DFT results

With TPSS, we obtain for SrPbHf2O6 in Pmma (Pmma order with 67% unlike pairs) a harmonic average of the effective mass of holes over crystal directions of 0.722 m₀.
With DFT-PBEsol, we obtain for Sc<sub>2</sub>TiN<sub>3</sub> in Cmmm, No. 65 a v<sub>t</sub> (polycrystal) of 6.227 km s⁻¹ and an elastic Debye temperature θ<sub>D</sub> of 936.1 K.